Simulation summary

Compound & System & Method & Remark & Result \\
\hline
loss of one H atom from adsorbed CH3CH2OH to the Rh(111) surface, leaving CH3CH2O* and H*, at a CH2CHCH2 precoverage of 3.0 per nm² & in-plane cell area 1.01 nm² & rev-vdW-DF2 & not checked against measurements & reaction energy (each species adsorbed separately) -0.18 eV \\
dissociation of adsorbed SiBr3Cl into adsorbed SiBr3 and adsorbed Cl on the Si-terminated (021) surface of ZrSi2 (c < a < b setting) & - & r2SCAN+rVV10//rev-vdW-DF2 & not checked against measurements & reaction energy (each species adsorbed separately) -1.85 eV \\
a-GeS2 & reaction Ge-S + H2 → Ge-H + H-S of one molecule with one Ge-S bond, for one representative 2.26 Å Ge–S bond, attacked Ge coordinated by 4 S, leaving S by 2 Ge, Ge–S–Ge angle 83° & r2SCAN+rVV10 & this method missed its lab check on reaction energies; a learned potential made the glass & reaction energy (from the free gas and the empty glass, negative if favourable) 0.43 eV \\
reaction Ti(N(CH3)2)4* → Ti(CH3NCH2)(N(CH3)2)3* + H* on Si/Ti-terminated C54-TiSi2(131) (axes a < b < c) & - & RPBE//rev-vdW-DF2 & this method puts whole depositions too far uphill & reaction energy (each species adsorbed separately) -0.21 eV \\